Formula, Case, Functional, Remark, "r(I–Hf) for the newly formed bond, product [Å]"
"chlorinated monoclinic HfO2(-111), with 9.2 Cl per nm²", "ligand transfer Cl* + SiI(CH3)3 → I* + SiCl(CH3)3, which hands I to a top Hf atom (originally bonded to 4 O and 3 Cl), 1.31 nm² cell", r2SCAN+rVV10, a far lower form of the product probably exists; includes the strain of a crowded layer, 2.87